Q: What does DFT-HSE06 give for Y₄SiSb₂ in I4̄2d, No. 122?
A: The density of states within about 0.4 eV of the Fermi level is 0.706 states/eV per atom.

Task: estimate the r2SCAN+D3(BJ) result for VCdO₃ in P1̄, No. 2 (remark: doubtful).
Answer: elastic Debye temperature 227.4 K

Task: estimate the MACE-MPA-0 (machine-learned potential) result for the (100) surface of Pt₂Ca₂Ge in Fdd2, No. 43 (7.3 Å film).
Answer: surface energy 1.00 J/m²

Q: What does DFT-r2SCAN give for a neutral Al antisite on the Ir site in Al₂IrO₆ in P4₂/mnm, No. 136 (36-atom cell, from the pure elements) (remark: doubtful)?
A: The formation energy is -3.10 eV.

Task: estimate the DFT-HSE06 result for Co substituting for Ta in alpha-Ta2C in P-3m1 (1 in 18) (remark: doubtful: it includes the strain energy of another functional's geometry).
Answer: substitution energy 3.53 eV

Q: What does HISS give for the (100) surface of TiRb₂Cl₄Br₂ in I4/mmm, No. 139 (3.6 Å film)?
A: The electron affinity is 4.04 eV.

Q: What does r2SCAN+SOC give for a Mg-on-Na substitution in InNaGe in F4̄3m, No. 216 (1 in 8) (remark: doubtful)?
A: The substitution energy is 0.46 eV.

Q: What does EV93 give for the (110) surface of Ti8Ir2Ga in C2/m (12.3 Å film)?
A: The work function is 3.03 eV.